MACE-MPA-0 (machine-learned potential) predicts that tetragonal ScCd2TaO6 (P4/mmm) has a volume per atom of 13 Å^3/atom.
DFT-PBEsol gives rhombohedral Fe6InSi (R-3m) a density of states N(E) averaged over approximately E_F ± 0.2 eV of 0.800 states/eV per atom, a spin polarization P close to the Fermi level of -32.22 % and a largest atomic spin magnetic moment of 2.413 μB.
r²SCAN+rVV10 predicts that trigonal VSnPtS6 (P3m1) has an a-axis lattice constant of 3.520 Å, a c-axis length of 16.69 Å, a D_calc of 5.164 g/cm3 and an average nearest-neighbor distance ⟨d_NN⟩ of 2.445 Å.
DFT-r2SCAN gives ZrWCoSi2 (I-4m2) (remark: doubtful: it includes the strain energy of another functional's geometry) a heat of formation of -0.4 eV per atom.
HSE03 predicts that Ba4Zr3TiO12 (P4/mmm) has a calculated lowest direct band-gap energy E_dir of 3.124 eV.
MACE-MPA-0 (machine-learned potential) gives tetragonal LaAgAuGa2 (P4/nmm) a compression modulus of 78 GPa.
SevenNet-l3i5 (machine-learned potential) gives orthorhombic CrNi3Se2S2 (Cmm2) a minimum optical phonon frequency ω_min at the Γ point (imaginary modes negative) of 64.26 cm-1.
PBEsol+DMFT gives tetragonal Sn2CrTe2F2 (P-4m2) ((001) plane strained biaxially by +4.5%, remaining dimensions unchanged) (remark: not the ground state) a maximum long-time d-shell magnetic moment in the paramagnetic phase of 4.454 μB and a maximum instantaneous local moment of a d shell of 4.529 μB.
HSE06+D3 predicts that CCl3F3Ge (C2/m) (+1% uniaxial strain along [100]) has an a-axis lattice constant of 12.26 Å, a b-axis length of 9.403 Å, a c-axis length of 6.394 Å, a D_calc of 2.236 g/cm3, an average nearest-neighbor distance ⟨d_NN⟩ of 1.713 Å and a min. F–1NN distance of 1.341 Å.
PET-MAD-S 1.6 (machine-learned potential) gives orthorhombic ordered Sn0.5Ge0.5Se0.5Te0.5 (Pmmm) (remark: without LO-TO splitting) a highest Γ-point phonon frequency of 113 cm-1.
DFT-HSE06 predicts that tetragonal ordered Mg0.125Zn0.875Se (I-42m) has a calculated bandgap of 2.6 eV.
DFT-r2SCAN predicts that Hf2InN (R-3m) has a density of states N(E) averaged over approximately E_F ± 0.2 eV of 0.359 states/eV per atom.